First-principles data

r2SCAN meta-GGA gives orthorhombic LaMg5Pt2 in Immm an ε1 at 633 nm of -12 and an imaginary part of the dielectric function at 633 nm of 11.
r2SCAN meta-GGA predicts that Sr2Mg6Zn in C2/m has a stiffness matrix element C44 of 17.3 GPa, a stiffness matrix element C55 of 17.2 GPa, a stiffness matrix element C66 of 16.5 GPa, a stiffness matrix element C15 of 0.8 GPa, a stiffness matrix element C25 of 0.8 GPa and a stiffness matrix element C35 of -2.1 GPa.
r2SCAN meta-GGA gives monoclinic Cs2S2O3 in P21/c an E_hull of 44 meV per atom, a cohesion energy of 3.93 eV/atom and a crystallographic density Dx of 3.70 g/cc.
r2SCAN meta-GGA gives orthorhombic Mg2Ga5Al in Pbam an E_form of 0.0 eV/atom.
r2SCAN meta-GGA predicts that monoclinic Y2CoP in P21/m has an E_form of -0.9 eV/atom.
r2SCAN meta-GGA predicts that hexagonal ZrNiAs in P63/mmc has a Zr 4d contribution to N(EF) in states per eV per Zr atom of 1.14, a Ni 3d contribution to N(EF) in states per eV per Ni atom of 0.69, an As 4s contribution to N(EF) in states per eV per As atom of 0.011 and an As 4p contribution to N(EF) in states per eV per As atom of 0.089.
r²SCAN+rVV10 shifted to the HSE06 gap predicts that LiBaLaCl6 in P-31c has an ordinary index no at 589 nm (E ⊥ c) of 1.70 and a refractive index along the c axis at 589 nm of 1.68.
r2SCAN meta-GGA predicts that rhombohedral ThMgAsN in R-3m has a Vzz(N) of -1.23 ×10²¹ V/m², a nitrogen electric field gradient (EFG) asymmetry parameter of 0.00, a magnitude of the N quadrupole coupling constant of 0.609 MHz and a N NQR frequency ν_NQR (highest line) of 0.456 MHz.